GaN (gallium(III) nitride), Cr-for-Ga substitution (Cr_Ga), charge -1, spin 2, about C3v symmetry, nucleus: Ga with 4 N at 1.92 to 1.97 Å, 3.17 Å from the atom with the most spin, mean of 3 alike
functional: HSE
⁶⁹Ga quadrupole coupling constant: -10.6 MHz
asymmetry of the EFG tensor: 0.50
Voronoi spin population of the atom: 0.010 electrons
spin-up minus spin-down s occupation in the atom's PAW sphere: 0.004 electrons
p-orbital spin population in the atom's PAW sphere: 0.005 electrons
d-orbital spin population in the atom's PAW sphere: 0.001 electrons

ZnO (zinc(II) oxide), defect pair of a Si-for-Zn substitution and a Cu-for-Zn substitution (Si_Zn–Cu_Zn), in its lowest form at each charge
functional: HSEsol
remark: not checked against measurements
defect relaxation volume in charge state +2 at EF = E_VBM: 1.3 Å³
V_rel (q = +2, EF = CBM): 6.0 Å³
formation energy shift per percent of tensile biaxial (001) strain, q = +2, at EF = EV: -84 meV/%
rate of change of the formation energy with uniaxial-stress tensile strain along [100], q = +2, Fermi energy at the valence band edge, lowest value over orientations: -29 meV/%
max. dE_f/dε over orientations (uniaxial stress ∥ [100], tensile ε > 0, q = +2, EF = E_VBM): -11 meV/%